Computed values

1. GaN(10-10) surface without adsorbates, reaction Ge (adatom) + Ga (top layer) → Ge (top layer) + Ga (adatom) (incorporation of an adatom), in-plane supercell area 1.32 nm²: rev-vdW-DF2//r2SCAN+rVV10 (remark: not checked against measurements) ΔE of incorporation (negative = energetically favorable) -0.63 eV